DFT results

Crystal & Space group & System & Functional & Remark & Surface formation energy [J m⁻²] & observed \\
\hline
Mg2HgZnTe4 & #160 & (11-20) surface plane, 6.9-Å-thick slab & PET-MAD-S 1.6 (machine-learned potential) & - & 0.33 & - \\
ScAlN2 & R-3m & (11-20) surface, 9.1 Å film & PET-MAD-S 1.6 (machine-learned potential) & - & 2.92 & - \\
ordered MnSi0.5Ge0.5 & #4 & (0 0 1) surface plane, 9.2-Å-thick slab & DFT-PBE & - & 1.80 & - \\
NbAl & #187 & (11-20) surface plane, 7.3-Å-thick slab & DFT-PBEsol & doubtful: it includes the strain energy of another functional's geometry & 2.02 & - \\
Cs2TiPCl & #187 & (11-20) surface plane, 4.3-Å-thick slab & DFT-r2SCAN & doubtful: it includes the strain energy of another functional's geometry & 0.25 & - \\
TaAs & #109 & (1 0 0) surface plane, 6.9-Å-thick slab & DFT-PBEsol & doubtful: it includes the strain energy of another functional's geometry & 2.47 & - \\
ordered Sc0.8Al0.2N & #12 & (1 0 0) surface plane, 18.0-Å-thick slab & PET-OMAD-S (machine-learned potential) & - & 3.42 & - \\
wurtzite AlP & #186 & (11-20) surface plane, 5.8-Å-thick slab & WC & doubtful: it includes the strain energy of another functional's geometry & 0.97 & - \\
alpha-cristobalite SiO2 & #92 & (0 0 1) surface plane, 5.3-Å-thick slab & DFT-PBEsol & - & 2.04 & SiO2 (amorphous): mean surface energy 0.259 J/m² (296 K, surface in air, HF solution calorimetry) \\
AlInGaPSb2 & #20 & (1 1 0) surface plane, 17.2-Å-thick slab & PET-OMAD-S (machine-learned potential) & - & 0.62 & - \\
wolframite-type ScTaO4 & #13 & (0 0 1) surface plane, 10.2-Å-thick slab & DFT-PBE & doubtful: it includes the strain energy of another functional's geometry & 1.27 & - \\
ordered Zr0.5Ti0.5O2 & #119 & (1 0 0) surface plane, 5.8-Å-thick slab & r2SCAN+D3(BJ) & - & 1.04 & - \\
Mg2ZnSi2 & #13 & (0 0 1) surface plane, 16.7-Å-thick slab & DFT-PBE & doubtful: it includes the strain energy of another functional's geometry & 0.80 & - \\
SnGe2Te3 & #8 & (0 1 0) surface plane, 8.6-Å-thick slab & PET-OMAD-S (machine-learned potential) & - & 0.30 & - \\
β-NaAlO2 & - & (0 1 0) surface plane, 7.1-Å-thick slab & AM05 & doubtful: it includes the strain energy of another functional's geometry & 1.48 & - \\
AlB2-type MgB2 & P6/mmm & (11-20) surface, 4.6 Å film & DFT-PBE & - & 2.51 & - \\
CsCl-type MgSc & - & (1 1 0) surface plane, 7.6-Å-thick slab & DFT-r2SCAN & - & 1.18 & - \\
PdNiSi2 & #11 & (0 0 1) surface plane, 17.5-Å-thick slab & DFT-PBEsol & - & 1.93 & - \\
B2 AlRu & Pm-3m & (110) surface, 4.2 Å film & DFT-r2SCAN & doubtful: it includes the strain energy of another functional's geometry & 2.59 & - \\
W2MoGeSi5 & #8 & (0 1 0) surface plane, 4.6-Å-thick slab & DFT-r2SCAN & - & 2.19 & - \\
CuAuSn & #139 & (0 0 1) surface plane, 6.5-Å-thick slab & DFT-PBE & - & 0.56 & - \\
MgLuLi2 & #225 & (1 1 0) surface plane, 12.5-Å-thick slab & WC & doubtful: it includes the strain energy of another functional's geometry & 0.87 & - \\
CdZnSe2 & P3m1 & (11-20) surface, 6.1 Å film & PW91+U & doubtful: it includes the strain energy of another functional's geometry & 0.24 & - \\
Ru & Fm-3m & (111) surface, 6.5 Å film & DFT-PBEsol & - & 2.64 & - \\
CdHgZnTe3 & #44 & (0 1 0) surface plane, 6.7-Å-thick slab & DFT-PBEsol & - & 0.27 & - \\
Ag & - & (0 0 1) surface plane, 10.1-Å-thick slab & MACE-MPA-0 (machine-learned potential) & - & 0.81 & Ag (Fm-3m): mean surface energy 1.14 J/m² \\
bcc Hg & - & (0 0 1) surface plane, 3.8-Å-thick slab & r2SCAN+D3(BJ) & doubtful: it includes the strain energy of another functional's geometry & 0.33 & - \\
In2AlP2As & #156 & (11-20) surface plane, 6.2-Å-thick slab & PW91 & doubtful: it includes the strain energy of another functional's geometry & 0.70 & - \\
In3Al2GaP3As3 & #8 & (0 1 0) surface plane, 6.1-Å-thick slab & DFT-PBEsol & - & 0.79 & - \\
BaNi2As2 & C2/m & (001) surface, 7.9 Å film & DFT-PBEsol & doubtful: it includes the strain energy of another functional's geometry & 0.90 & - \\
tetragonal HfO2 & - & (1 0 0) surface plane, 5.3-Å-thick slab & revPBE & doubtful: it includes the strain energy of another functional's geometry & 1.47 & - \\
Na2HF & #123 & (1 1 0) surface plane, 7.0-Å-thick slab & PBEsol+D3(BJ) & doubtful: it includes the strain energy of another functional's geometry & 0.49 & - \\